{"formula": "cubic perovskite cesium calcium tribromide", "sg": "Pm-3m", "xc": "PBEsol0", "calculated smallest direct gap [eV]": 6.396}
{"formula": "Nb2TiHfO8", "sg": "Pmmm", "xc": "DFT (PBE)", "density of states within about 0.4 eV of the Fermi level [states/eV per atom]": 0.416, "spin polarisation near the Fermi level [%]": 17.45, "largest spin moment on one atom [μB]": 0.280}
{"formula": "LuAl3O6", "sg": "R3", "case": "+1.6% [1-100] uniaxial strain", "xc": "r2SCAN meta-GGA", "calculated smallest direct gap [eV]": 5.624}
{"formula": "Zn5S3Se2", "sg": "R3m", "case": "+1% [1-100] uniaxial strain", "xc": "PET-MAD-S 1.6 (machine-learned potential)", "volume [Å³/atom]": 20.9}
{"formula": "BaTiIr6Si4", "sg": "P6/mmm", "xc": "MACE-MPA-0 (machine-learned potential)", "remark": "without LO-TO splitting", "highest zone-center phonon [cm-1]": 469}
{"formula": "Ta2CrN3", "sg": "P-62m", "xc": "LAK", "magnetic moment [μB/atom]": 0.28}
{"formula": "Sn3Ge3N8", "sg": "P-6", "xc": "PBE+D3(BJ)", "remark": "doubtful: it includes the strain energy of another functional's geometry", "formation energy [eV/atom]": 0.18}
{"formula": "dicobalt germanide", "sg": "Pnma", "xc": "DFT (PBEsol)", "volume [Å³/atom]": 11.2}